Computed values

tetragonal ordered Mg0.5Zn0.5Se (P-4m2), P(i), ordered alloy / HSE06 (remark: a lower state may be missing; the guest may have taken a host atom's site; the host's gap may be too narrow; this method missed its lab check) / transition level ε(+/3+) measured from the VBM 0.42 eV / transition level ε(+/3+) measured down from the CBM 2.52 eV
amorphous phase of In-Ga-Zn-O with 5:1:6 cation stoichiometry, Ga atom (bonded to 4 O; 3.09 Å from the defect) at interstitial H (charge -1; as H on metal; nearest metals Zn at 1.6 Å, In at 2.6 Å, Zn at 2.7 Å, Ga at 3.1 Å and Zn at 3.1 Å) / r2SCAN (remark: such values missed their lab check; a learned potential made the glass; usually not the lowest form at this charge; includes a lasting rearrangement of the glass) / quadrupole interaction constant C_Q of the ⁷¹Ga nucleus 6.4 MHz / electric field gradient asymmetry parameter 0.59
hydroxylated MgO(111) (13.1 bridging OH/nm²), Cl atom (in Cl3Ti; bonded to Ti; accepting an H bond from O; Cl-Ti 2.46 Å) of the adsorbed product of the step O-H* + TiCl4 → O-TiCl3* + HCl, coverage 1.09 × 10¹⁴ cm⁻² / r2SCAN ΔSCF on r2SCAN+rVV10 geometries (remark: its lab check passed, but had no case like this; the product may have lower forms) / binding energy E_b of the chlorine 2p3/2 level with respect to the vacuum level of the surface without adsorbates (calibrated to one measured line) 200.54 eV
a shorted capacitor of polar (Pca21) ZrO2 (001) between Ti(0001) electrodes, 8 cation planes thick, hcp Ti strained to fit the film, abrupt single-domain model, polarization counted from cubic fluorite / RPBE on r2SCAN+rVV10 geometries (remark: the same calculation in HSE06 missed its lab check; the film became distorted at an interface) / φ_Bn at the interface where P points from the electrode into the film 0.68 eV / electron barrier Φ_e at the interface with positive bound polarization charge 0.37 eV
rutile titania, Ir(Ti), net magnetization 2 μB (q = +3), 3 μB (q = +2) / HISS + one-dimensional multiphonon theory with HSE06 coupling (remark: the spin is unsure; the carrier changes its orbital on the way; depends on the cell's size; the host also self-traps holes; from an extrapolated curve; other routes probably dominate; such values missed their lab check badly, and real capture can be far faster) / σ_p (direct multiphonon, 300 K, q = +2) 2.5e-20 cm²
a-InZnO (In:Zn = 5:1), In atom (bonded to 5 O; 2.42 Å from the defect) at an O vacancy (charge +2; the missing O was bonded to 4 In; nearest metals In at 2.1 Å, In at 2.4 Å, In at 2.6 Å, In at 3.1 Å and In at 3.1 Å) / LAK on r2SCAN geometries (remark: such values missed their lab check, which had only other elements; a learned potential made the glass) / ¹¹⁵In quadrupolar coupling constant C_Q -165 MHz
reactant complex of the gas-phase abstraction Rh(C2H4)2(acac) + Cl → Rh(CH3C(O)CHC(CH2)O)(C2H4)2 + HCl, doublet; acac: acetylacetonate / PBE0-D3(BJ)//ωB97X-D3(BJ) (remark: not checked against measurements) / enthalpy change from the free reactants at 298 K -175.9 kJ mol⁻¹
SiF3-Si(SiH3)(GeH3)2 as a SiGe cluster model, Si-Si bond oxidized by CH3CO3H(aq), explicit solvation by 3 extra waters, 1 molar etchant, oxidation in more than one elementary step / PBE0-D3(BJ)/SMD//B3LYP-D4 (remark: this method missed its lab check) / G_rel of the reactant complex (RC) at 25 °C, with the infinitely separated reactants set to zero 29.8 kJ mol⁻¹ / G(TS1) − G(separated reactants) for Si–O bond formation with H transfer at 25 °C 39.4 kJ mol⁻¹ / ΔG(INT) vs. separated reactants (adduct, 25 °C) 27.5 kJ mol⁻¹ / ΔG‡ of TS2 for Si–O formation with Si–Si cleavage, O–O cleavage and H transfer at 25 °C, measured from the separated reactants 33.8 kJ mol⁻¹ / ΔG(separated reactants → product complex) at 25 °C -471.4 kJ mol⁻¹
densified glassy SiO2 with a single Ni interstitial, charge state q = 0, arithmetic mean over cells / HSE06 on r2SCAN geometries (remark: not checked against measurements; the glass is a bond-switching model; an electronic state is unsure) / barrier for 10 Å migration out of its deepest site 1.92 eV
amorphous InGaZnO4, reaction In-O + NH3 → In-NH2 + H-O of one molecule with one In-O bond, at one 2.13 Å bond picked as typical, with the attacked In bonded to 5 O, and the leaving O to 1 Ga, 2 Zn and 1 In at angles of 110°, 114° and 116° to the bond / rev-vdW-DF2 on r2SCAN+rVV10 geometries (remark: the same calculation in r2SCAN+rVV10 missed its lab check on reaction energies; a learned potential made the glass; other bonds change too; the search is unsure in glasses with a metal) / energy of reaction from the separated gas molecule and glass, negative when energetically favored 1.64 eV
vacancy on the Ga site near the interface of SiO2 on both polar surfaces of Al0.25Ga0.75N, Al0.25Ga0.75N side of interface 2, the N-face (000-1) of Al0.25Ga0.75N facing SiO2, 1.2 Å in, 4 N neighbours / HSE06 (remark: one site in one model; the defect moves or rebonds away from this site; this method missed its lab check) / isotropic 14N hyperfine splitting constant of the atom bearing the most spin density, in the +4 charge state 26.0 MHz
the reaction Al(N(CH3)2)2(EtCp)* → Al(N(CH3)2)2* + (EtCp)* on Al-terminated NiAl(100) / RPBE//rev-vdW-DF2 (remark: the barrier may be far too high, as the path may not begin at the reactant's lowest pose; an earlier saddle may be higher; no saddle was found on the path) / E_max(proposed path) − E(gas-phase reactant) -1.66 eV